Calculated properties

a-InGaZnO4 cooled at a rate of 3 × 10¹² K/s, Zn atom (bonded to 4 O; 3.71 Å from the defect) at an O vacancy holding two H (charge +2; as one H on metal and a hydroxyl; the missing O was bonded to 1 In, 1 Ga and 1 Zn; nearest metals In at 2.0 Å, Ga at 2.0 Å, Zn at 2.5 Å, Zn at 2.9 Å and Ga at 2.9 Å) by DFT-r2SCAN (remark: not checked against measurements; a learned potential made the glass; without the cell's charged background, about 0.2 eV higher per unit of positive charge; with the core hole its sign may differ) -> initial-state Zn 1s core-level shift (CLS) from the mean Zn binding energy in the defect-free film 0.14 eV, initial-state contribution to the Zn 1s binding energy shift, referenced to the same atom with no defect present -0.01 eV
gaseous SiN, name: silicon mononitride by ωB97X-D3(BJ) -> Si–N distance 1.597 Å
an isolated pair of neutral Ar and Br atoms, lowest electronic state found, head-on collision, by centre-of-mass energy by scalar-relativistic Hartree-Fock (remark: not checked against measurements) -> distance of closest approach at 1000 eV 0.533 Å, distance of closest approach at 3000 eV 0.3582 Å
TiN(111) slab capped by a complete O plane in place of the next N plane, with one O–H bond per three capping O atoms, N atom (in C8H27MoN4; bonded to 2 C and Mo) of reacted Mo(NMe2)4 (turned into C8H27MoN4 (with H3 from the slab, on O)), at a coverage of 1.08/nm² by PBEsol ΔSCF on r²SCAN+rVV10 geometries (remark: not checked against measurements; an idealized termination; other products may be lower; the hole is probably overscreened in this small cell; a charge-transfer final state, so the main line may lie higher) -> core-level N 1s binding-energy shift (relative to N bonded to 2 C and Mo in gaseous Mo(NMe2)4, after adding the adsorbate-free surface's work function) -0.72 eV
Mo (space group Im-3m, #229), substrate-free layer, 0.63 nm thick, parallel to the (100) plane, 4 atomic planes, ordered array of 10.1 Cl adatoms per nm² on the upper surface by PBEsol on rescaled r²SCAN geometries (remark: this method missed its lab check on elements' work functions) -> WF (avg. of top and bottom faces) 4.37 eV
trifluoroacetylacetone (enol) adsorbed on bare Ru(0001), molecularly adsorbed at 0.99 per nm² by vdW-DF2 (remark: the same calculation in r2SCAN+rVV10 missed its lab check) -> binding energy to the surface (negative if bound) -0.96 eV
W(C2H5)Cl4* → WCl4* + C2H5* on W(110) by rev-vdW-DF2 (remark: this method puts whole depositions too far uphill) -> ΔEr (each adsorbed species calculated separately) -0.64 eV
alpha-Al2O3 (space group R-3c, #167), point defect C_i, spin state with total moment 1 μB for defect charge +3 and 0 μB for defect charge +2 by HISS + one-dimensional multiphonon theory with HSE06 coupling (remark: the same atoms are lower as another defect; the repulsion is overstated; such values missed their lab check badly, and real capture can be far faster) -> direct multiphonon hole capture cross-section at room temperature, charge state +2 4.1e-20 cm²